Simulation summary

Task: estimate the r²SCAN+rVV10 result for Ba4CoNi3Ga8 (Cm).
Answer: atomic volume 21.5 Å³/atom